rVV10 gives tetragonal CSe2 [#136] a calculated electronic band gap of 1.92 eV.

vdW-DF-cx gives In3S4 [Cmmm] (-3% uniaxial strain along [010]) a density of states N(E) averaged over approximately EF ± 0.2 eV of 0.140 states/eV per atom and an axial stress under uniaxial loading (tensile positive) of -3.647 GPa.

HSE06 predicts that monoclinic SnTa2O6 [#12] has a calculated Eg^dir of 3.664 eV.

HISS predicts that Y2Mn3RuSi4 [P-4m2] (remark: doubtful) has a V/N of 17.3 A^3/atom.

PET-OMAD-S (machine-learned potential) gives monoclinic Hf4N3 [#12] a V/N of 13.0 A^3/atom.

r2SCAN gives tetragonal CrAgLiO4 [#82] an electron effective mass of 1.98 m₀.

r2SCAN predicts that monoclinic Pb6S2SeTe3 [#12] (-0.75% isotropic strain within the (001) plane) has a calculated electronic band gap of 0.78 eV.

HSE06 gives monoclinic MoBr4 [#12] a calculated electronic band gap of 0.00 eV.